{"formula": "tetragonal Ag2HgGeS4", "sg": "I-42m, tetragonal", "case": "-3% biaxial strain in the (001) plane, other dimensions held", "xc": "DSH", "calculated smallest direct gap [eV]": 1.755}
{"formula": "rhombohedral SnHfS4", "sg": "R3m, rhombohedral", "xc": "HSE06+D3(BJ)", "calculated smallest direct gap [eV]": 1.424, "hole mass (harmonic mean over directions) [m_e]": 0.514}
{"formula": "tetragonal FrCs4HBr4", "sg": "I4/m, tetragonal", "xc": "HSE06", "calculated smallest direct gap [eV]": 4.100}
{"formula": "monoclinic Rb2NaRhI4Br2", "sg": "C2/m, monoclinic", "case": "at 4 GPa", "xc": "HSE06", "calculated smallest direct gap [eV]": 2.114}
{"formula": "KNaYScTe4", "sg": "P2/m", "xc": "AM05", "calculated smallest direct gap [eV]": 0.909}
{"formula": "monoclinic Pt2ZrTiS4Se4", "sg": "C2/m, monoclinic", "case": "on the lattice of Hf2ZrTiS4Se4", "xc": "HSE06+D3(BJ)", "calculated smallest direct gap [eV]": 0.996}
{"formula": "HP3-silicon disulfide", "case": "+1% uniaxial strain along [100]", "xc": "GLLB-SC", "calculated smallest direct gap [eV]": 5.475}
{"formula": "LiAs3O8", "sg": "C2/m", "xc": "r2SCAN", "remark": "doubtful: two programs disagree under PBEsol", "calculated smallest direct gap [eV]": 2.313}